DFT results

Calculations on the reaction Al(Me2amd)3* → Al vacancy + Al(Me2amd)3(g) (Me2amd = N,N'-dimethylacetamidinate) at a top Al atom (originally bonded to 6 F) on six-coordinate site of α-AlF3(01-12) (1.92 nm² surface cell) with r²SCAN+rVV10 (remark: not checked against measurements; a state may be metastable) yield an E_des of the etch product of 4.47 eV.

Calculations on the reaction Hf(NH)I* → HfI* + NH* on Hf/N-terminated HfN(100) with rev-vdW-DF2 (remark: this method missed its lab check; the saddle is mainly another motion than the bond's breaking) yield an activation energy from the adsorbed reactant of 2.86 eV.

With r²SCAN+rVV10, we obtain for a top Y atom (originally bonded to 8 F) carrying 1 CO on YF3(010) (1.66 nm² cell) an Y Bader charge of 2.41 e, a sum of the Bader charges of the ligands of 0.03 e, an outward displacement of the Y atom of 0.05 Å, a minimum Y-surface bond length of 2.25 Å and a Nb(Y–surface), remaining of 8.

Calculations on CH2 on ruthenium(0001) with a chd precoverage of 1.9 per nm² (1.59 nm² cell, chd: 1,3-cyclohexadiene) with RPBE//rev-vdW-DF2 (remark: the same calculation in rev-vdW-DF2 missed its lab check on clean surfaces; the clean surface's cell may differ in width) yield an adsorption energy relative to that on the clean surface (positive = destabilized) of 0.21 eV.